Formula	Symmetry	System	Functional	Calculated Eg [eV]
HfTi3O8	#65	-1.5% equibiaxial strain in (100)	DFT-r2SCAN	2.37
GaS	-	sheet	HSE06@PBE	3.47